First-principles data

Calculations on the (11-20) surface of RuCuAl4 (space group R-3m) (4.0 Å film) with LDA yield a mean NN distance of 2.410 Å, a film thickness (nucleus to nucleus) of 2.005 Å and a shortest nearest-neighbor distance of 2.374 Å.